According to r²SCAN with semicore states, an O atom (bonded to 1 In and 3 Zn at 1.96 to 2.28 Å) in amorphous In-Zn oxide (In:Zn = 1:2) (defect-free, quenched sample 6) (remark: such values missed their lab check; a learned potential made the glass) has a quadrupole coupling C_Q of ¹⁷O of -1.29 MHz.

According to RPBE, TaC (Fm-3m, no. 225) (in shear on (110) along [1-10], other stresses relaxed) (remark: past the first instability in r2SCAN) has a true shear stress (at 24.5% shear strain) of 32.9 GPa.